rhombohedral Bi2Te3, gap: own, wavelength: 589, thickness: 500 / r2SCAN+D3 with independent particles and r2SCAN+D3's gap / ion-clamped dielectric constant within the independent-particle approximation (IPA): 25.92; vs experiment: electronic permittivity = 85 (in the basal plane)
monoclinic F23 Hg6 Na3 Sn4 (space group C2, no. 5) / r2SCAN with independent particles and HSE06's gap / ion-clamped dielectric constant within the independent-particle approximation (IPA): 3.11 / variation of the optical absorption onset with polarisation: 0.12 eV / maximum theoretical power conversion efficiency (PCE) of a solar absorber layer 500 nm thick: 1.9 % / α at λ = 589 nm: 0.00 per μm
LiB3 (space group I-4m2) / r2SCAN with independent particles and r2SCAN's gap / ion-clamped dielectric constant within the independent-particle approximation (IPA): 9.25 / variation of the optical absorption onset with polarisation: 0.27 eV
trigonal As2 Be2 Mg1 (space group P-3m1, no. 164) / an independent-particle absorption spectrum (r2SCAN, shifted to HSE06's gap) / ion-clamped dielectric constant within the independent-particle approximation (IPA): 9.32 / long-wavelength birefringence in the independent-particle approximation: 0.071 / static refractive index in the independent-particle approximation: 3.05 / variation of the optical absorption onset with polarisation: 0.29 eV / calculated absorption onset relative to the band gap: 2.41 eV
cubic Al3 Ca2 O6 (space group I-43m, no. 217) / r2SCAN with independent particles and HSE06's gap / ion-clamped dielectric constant within the independent-particle approximation (IPA): 3.76 / variation of the optical absorption onset with polarisation: 0.00 eV / maximum theoretical power conversion efficiency (PCE) of a solar absorber layer 500 nm thick: 19.1 % / α at λ = 589 nm: 47.91 per μm
orthorhombic Ba3 Ge1 S5 (space group Pnma, no. 62) / r2SCAN+rVV10 with independent particles and HSE06's gap / ion-clamped dielectric constant within the independent-particle approximation (IPA): 4.99 / Vd: 17.3 / variation of the optical absorption onset with polarisation: 0.39 eV / maximum theoretical power conversion efficiency (PCE) of a solar absorber layer 500 nm thick: 1.9 % / α at λ = 589 nm: 0.00 per μm
orthorhombic C1 Cu1 Na1 O3 (space group Ibca, no. 73) / r2SCAN+rVV10 with independent particles and HSE06's gap / ion-clamped dielectric constant within the independent-particle approximation (IPA): 3.58 / Vd: 15.8 / variation of the optical absorption onset with polarisation: 1.33 eV / α at λ = 589 nm: 0.00 per μm
CsScSe2 (space group R-3m), gap: own, wavelength: 589, thickness: 500 / r2SCAN+rVV10 with independent particles and r2SCAN+rVV10's gap / ion-clamped dielectric constant within the independent-particle approximation (IPA): 6.45
Rb4Hg3Sn3F18 (space group C2/m) / r2SCAN+rVV10 with independent particles and HSE06's gap / ion-clamped dielectric constant within the independent-particle approximation (IPA): 2.90 / variation of the optical absorption onset with polarisation: 2.23 eV / α at λ = 589 nm: 0.00 per μm
SnF3 (space group Fm-3m) / r2SCAN with independent particles and HSE06's gap / ion-clamped dielectric constant within the independent-particle approximation (IPA): 2.39 / Vd: 19.6 / variation of the optical absorption onset with polarisation: 0.00 eV / maximum theoretical power conversion efficiency (PCE) of a solar absorber layer 500 nm thick: 0.0 % / α at λ = 589 nm: 0.00 per μm
tetragonal Br4 Cl2 Cs2 Pd1 (space group I4/mmm, no. 139) / r2SCAN+rVV10 with independent particles and HSE06's gap / ion-clamped dielectric constant within the independent-particle approximation (IPA): 4.80 / variation of the optical absorption onset with polarisation: 0.24 eV / α at λ = 589 nm: 0.20 per μm
LiYSe2 (space group R-3m) / an independent-particle absorption spectrum (r2SCAN+rVV10, shifted to HSE06's gap) / ion-clamped dielectric constant within the independent-particle approximation (IPA): 6.04 / long-wavelength birefringence in the independent-particle approximation: 0.090 / static refractive index in the independent-particle approximation: 2.46 / variation of the optical absorption onset with polarisation: 0.00 eV / calculated absorption onset relative to the band gap: 1.30 eV
tetragonal In2 Mg1 Te4 (space group I-42m, no. 121) / r2SCAN with independent particles and rev-vdW-DF2's gap / ion-clamped dielectric constant within the independent-particle approximation (IPA): 9.73 / variation of the optical absorption onset with polarisation: 0.21 eV
rhombohedral As1 Ga1 Si2 (space group R3m, no. 160) / an independent-particle absorption spectrum (r2SCAN, shifted to HSE06's gap) / ion-clamped dielectric constant within the independent-particle approximation (IPA): 10.90 / long-wavelength birefringence in the independent-particle approximation: 0.115 / static refractive index in the independent-particle approximation: 3.30 / variation of the optical absorption onset with polarisation: 0.74 eV / calculated absorption onset relative to the band gap: 0.71 eV
cubic Br1 Na3 S1 (space group Pm-3m, no. 221), gap: HSE06, wavelength: 589, thickness: 500 / r2SCAN with independent particles and HSE06's gap / ion-clamped dielectric constant within the independent-particle approximation (IPA): 2.88
tetragonal KCdF3, gap: HSE06, wavelength: 589, thickness: 500 / r2SCAN with independent particles and HSE06's gap / ion-clamped dielectric constant within the independent-particle approximation (IPA): 2.19
cubic BaSnO3 (space group Pm-3m) / r2SCAN with independent particles and G0W0's gap / ion-clamped dielectric constant within the independent-particle approximation (IPA): 3.87 / Vd: 29.7 / variation of the optical absorption onset with polarisation: 0.00 eV / maximum theoretical power conversion efficiency (PCE) of a solar absorber layer 500 nm thick: 1.3 % / α at λ = 285 nm: 7.57 per μm; vs experiment: electronic permittivity = 3.39 (cubic perovskite, single crystal)
trigonal Ga1 H1 Si1 Sr1 (space group P-3m1, no. 164) / an independent-particle absorption spectrum (r2SCAN+D3, shifted to HSE06's gap) / ion-clamped dielectric constant within the independent-particle approximation (IPA): 13.00 / α at λ = 1310 nm: 2.41 per μm / variation of the optical absorption onset with polarisation: 0.02 eV / calculated absorption onset relative to the band gap: 0.20 eV
orthorhombic GeSe / an independent-particle absorption spectrum (r2SCAN, shifted to HSE06's gap) / ion-clamped dielectric constant within the independent-particle approximation (IPA): 14.06 / variation of the optical absorption onset with polarisation: 0.35 eV / calculated absorption onset relative to the band gap: 0.51 eV
tetragonal Ba2 Rb1 S5 Sb1 (space group I4/mcm, no. 140) / an independent-particle absorption spectrum (r2SCAN, shifted to HSE06's gap) / ion-clamped dielectric constant within the independent-particle approximation (IPA): 5.04 / long-wavelength birefringence in the independent-particle approximation: 0.048 / static refractive index in the independent-particle approximation: 2.25 / variation of the optical absorption onset with polarisation: 0.01 eV / calculated absorption onset relative to the band gap: 0.43 eV
SbIF2 (space group Cm) / an independent-particle absorption spectrum (r2SCAN, shifted to HSE06's gap) / ion-clamped dielectric constant within the independent-particle approximation (IPA): 4.04 / Vd: 14.1 / calculated absorption onset relative to the band gap: 0.25 eV
Hg6(PF6)Te4F3 (space group R-3) / r2SCAN with independent particles and HSE06's gap / ion-clamped dielectric constant within the independent-particle approximation (IPA): 4.20 / Vd: 11.5 / variation of the optical absorption onset with polarisation: 0.01 eV / maximum theoretical power conversion efficiency (PCE) of a solar absorber layer 500 nm thick: 0.0 % / α at λ = 589 nm: 0.00 per μm
monoclinic O7 Ta2 Ti1 (space group Cm, no. 8) / r2SCAN with independent particles and HSE06's gap / ion-clamped dielectric constant within the independent-particle approximation (IPA): 4.43 / Vd: 24.1 / variation of the optical absorption onset with polarisation: 0.31 eV / α at λ = 589 nm: 0.00 per μm
γ′-GaSe (space group R-3m) / r2SCAN+rVV10 with independent particles and HSE06's gap / ion-clamped dielectric constant within the independent-particle approximation (IPA): 7.14 / variation of the optical absorption onset with polarisation: 1.34 eV / maximum theoretical power conversion efficiency (PCE) of a solar absorber layer 500 nm thick: 20.2 % / α at λ = 589 nm: 1.23 per μm; vs experiment: GaSe (phase not stated): electronic permittivity = 7.443 (high frequency)